Calculated properties

[r²SCAN+rVV10] one Se atom on free-standing graphene with a single C vacancy whose 3 rim atoms are replaced by N, where it lands (remark: within the noise): guest harmonic frequency ω (mode 3 in descending order, sheet held stationary) = 99 cm⁻¹